Calculated properties

When Co2PtSiGe (Amm2) (6 GPa) is calculated with v2-sregTM, the theoretical E_g is 0.0 eV.